DFT results

Task: estimate the r2SCAN+rVV10 result for one Cu adatom on Cu(100) with substitutional Pb at x = 0.25 in the first atomic layer (remark: the adatom is metastable, as it's lower once it enters or rearranges the surface; the added element's arrangement is assumed).
Answer: closest Cu separation at the energetically most favourable adsorption site 2.33 Å, height h at the preferred adsorption site, above the top atom of the clean surface 0.82 Å, Bader charge in the most favourable adsorption site -0.03 e and abs(ms) of the adatom from Hirshfeld partitioning, lowest-energy adsorption site 0.00 Bohr magnetons